Calculated properties

In experiments on Ta2O5 (phase not stated), the band gap is 4.2 eV (300 K). Within r2SCAN0, Ta2O5 (space group Pmmn) is found to have a calculated widest gap near the Fermi level of 4.964 eV and a calculated gap between filled and empty levels of 4.964 eV.